Q: What does GW (G₀W₀@r2SCAN) give for BeCdSi2P4 [I-4]?
A: The computed smallest valence-to-conduction band separation at the same k-point is 2.25 eV, the quasiparticle renormalization factor Z at the VBM is 0.78, the quasiparticle residue at the bottom of the conduction band is 0.79, the computed SOC-corrected band gap is 2.23 eV and the computed spin-orbit-corrected direct band-gap energy is 2.23 eV.

Task: estimate the r²SCAN result for Ag3SiP7 [P21/m].
Answer: splitting of the top two valence bands 0.18 eV

Q: What does r²SCAN give for Eu2ZnGa [Fm-3m]?
A: The L* is 77, the CIELAB red-green coordinate a* is 1, the CIE 1976 b* coordinate is -6 and the metric chroma C*ab is 6.

Task: estimate the r²SCAN result for LaAgGa3 [I-4m2].
Answer: ħω_p (intraband, unscreened) 4.43 eV, smallest eigenvalue of the unscreened plasma frequency tensor 4.04 eV, lowest plasmon energy 13.31 eV, solar absorptance of an opaque sample 41 %, visible transmittance T_vis at a film thickness of 10 nm 17 % and energy width ΔE of the hyperbolic window 0.00 eV